PBEsol run on tetragonal Ba3ZrSn2O9 (P4/mmm, no. 123), pressure: 6 GPa finished: lattice constant a = 4.113 Å, lattice constant c = 12.27 Å, density = 7.080 g/cm³, mean distance to the nearest neighbour = 2.214 Å, shortest distance from O to its first shell of neighbours = 2.031 Å, longest distance from O to its first shell of neighbours = 2.069 Å